wurtzite-type ZnO containing In at 8.33% of cation sites and charge-balancing cation vacancies at 4.17% of cation sites (zero pressure, single Zn42In4O48 SQS realization, lowest switching path found with all atoms free to move independently, 48 f.u.) was studied in HSE06 on r²SCAN+rVV10 geometries, where its computed energy band gap (at the transition state) equals 2.36 eV. the third intermediate in the aqueous cleavage of the Si-N bond of Si(CH3)(NH2)2-NHSiH3 (a cluster model of SiCN) by water (helped by NH3) (3 further explicit waters, etchant at 1 mol/L, associative path; at this point: adduct) was studied in B3LYP-D4/C-PCM, where its distance between the central Si and the leaving N equals 2.008 Å, its Si–O distance to the incoming group equals 1.666 Å and its entering group–reaction centre–leaving group bond angle equals 85 degrees. Within binary-encounter-Bethe (BEB) theory on G0W0 levels//ωB97X-D3(BJ), gaseous Pt(C2Me2)(CO)2 (name: (2-butyne)dicarbonylplatinum) (remark: not checked against measurements) is found to have a maximum total electron-impact ionization cross section of 23.5 Å² and an energy of the electron-impact ionisation cross-section maximum of 77 eV. wurtzite ZnO doped with 8.33% Cd on the cation sites ((0001) layer biaxially strained by +3%, one Zn44Cd4O48 quasirandom cell, no configurational averaging) was studied in PBEsol (remark: not checked against measurements; the gap is narrow, which makes responses unsure), where its static dielectric constant perpendicular to c at fixed strain equals 11.28 and its static relative permittivity ε_r along c at constant strain equals 12.22.